When hexagonal LiLuMo₃O₈ in P6₃mc is calculated with r2SCAN+U, the G-modulus is 76 GPa and the elastic modulus (E) is 197 GPa.
We ran GGA-PBEsol on tetragonal Ru₄Pd₂Ag₇Zn₂Ge₃ in P4/mmm and found that its density ρ is 10.72 g/cm3, its energy relative to the most stable decomposition products is 59 meV atom⁻¹ and its DOS at EF is 0.36 per eV per atom.